DFT results

PET-OMAD-S (machine-learned potential) predicts that Y substituting for Ba in HgBa2CuO4 in P4/mmm (1 in 8) has a substitution energy of -1.82 eV. AM05 predicts that C substituting for B (site 1 of 4) in B12AsP in R3m (1 in 48) (remark: doubtful: it includes the strain energy of another functional's geometry) has a substitution energy of 2.84 eV.